Simulation summary

formula; system; functional; remark; result
pristine W(110); one impact of a neutral 5 eV F atom, 0° off normal, aimed 0.1 Å from the uppermost W, initial line of flight 0.10 Å from top W and 1.48 Å from W at depth 2.1 Å, T_sub = 0 K, depth w.r.t. the uppermost host atom (+ below, − above); r2SCAN molecular dynamics; one trajectory, not a mean; "depth of the projectile at t = 1.1 fs -3.11 Å; depth of the projectile at t = 8.3 fs -2.48 Å; depth of the projectile at t = 14.9 fs -1.84 Å; depth of the projectile at t = 21.4 fs -1.39 Å; depth of the projectile at t = 26.1 fs -1.60 Å; depth of the projectile at t = 33.5 fs -2.23 Å"
clean Si(100) (p(2×2), buckled dimers); one impact of a neutral 25 eV Ar atom, incident along the normal, aimed at a point 0.1 Å from the middle of the widest gap between the top atoms, on a line that passes 2.00 Å from Si 1.4 Å below the top and 0.10 Å from Si 2.7 Å below the top, slab at 0 K, depths below the host's highest atom, negative above it; r2SCAN molecular dynamics; "the slab is thin for this impact; one trajectory, not a mean"; "depth of the projectile at t = 1.2 fs -2.17 Å; depth of the projectile at t = 7.1 fs -1.52 Å; depth of the projectile at t = 13 fs -0.87 Å; depth of the projectile at t = 19 fs -0.22 Å; depth of the projectile at t = 25.3 fs 0.42 Å; depth of the projectile at t = 32.4 fs 1.06 Å"
bare Pt(111); one impact of a neutral 6.8 eV Xe atom, incident at 30° from the normal, on a line that passes 0.53 Å from Pt at the top and 0.58 Å from Pt 2.3 Å below the top, slab at 0 K, depths below the host's highest atom, negative above it; r2SCAN molecular dynamics; one trajectory, not a mean; "depth of the projectile at t = 1.3 fs -4.36 Å; depth of the projectile at t = 24 fs -3.74 Å; depth of the projectile at t = 44.4 fs -3.17 Å; depth of the projectile at t = 65 fs -2.61 Å; depth of the projectile at t = 86.6 fs -2.06 Å; depth of the projectile at t = 107.6 fs -1.73 Å"